Calculated properties

Crystal; Case; Theory; Remark; ΔBE(B 1s) vs. gas-phase BH₃ (reference B bonded to 3 H) [eV]
bare α-Al2O3(0001); B atom (bonded to 3 H, and to O of the surface) of intact adsorbed BH3, coverage 0.73 per nm²; HSE06 ΔSCF on r2SCAN+rVV10 geometries; not checked against measurements; -3.10